Simulation summary

Al₂C₃N₆ [C2/m] / r²SCAN / theoretical least direct gap 3.41 eV
AuBr₃Pb [P2₁/c] / HSE06 / theoretical least direct gap 3.47 eV